Within HSE06, CaMo<sub>2</sub>O<sub>7</sub> in P2<sub>1</sub> is found to have a volume of 19.0 Å³/atom. ScFeIr in Imma was studied in r2SCAN, where its volume equals 15.7 Å³/atom. Pr5Ge2Te2 in Cmce was studied in r2SCAN+rVV10, where its volume equals 29.3 Å³/atom. Tl<sub>6</sub>Si<sub>2</sub>O<sub>7</sub> in P-3 was studied in r2SCAN+rVV10, where its volume equals 20.8 Å³/atom. Within r2SCAN, Sc4CSe3 in Cmmm is found to have a volume of 18.5 Å³/atom. Within HSE06, LaZn<sub>2</sub>PN<sub>4</sub> in I-42m is found to have a volume of 11.9 Å³/atom. Within r2SCAN+rVV10, RbCuPdSe<sub>5</sub> in P2<sub>1</sub>/m is found to have a volume of 25.0 Å³/atom. BiMoO<sub>4</sub> in P-1 (non-spin-polarized) was studied in r2SCAN, where its volume equals 13.2 Å³/atom.